Computed values

Hf1 Pt2 S10 Ta2 in No. 12, (100) biaxial strain, ε = -1.5%; HSE06+D3(BJ); calculated band gap: 0.00 eV
2H-YCuO2, (10-10) biaxial strain, ε = +0.8%; vdW-DF3-opt1; calculated band gap: 2.71 eV [lab value: unstrained YCuO2 (phase not stated): optical gap = 3.5 eV]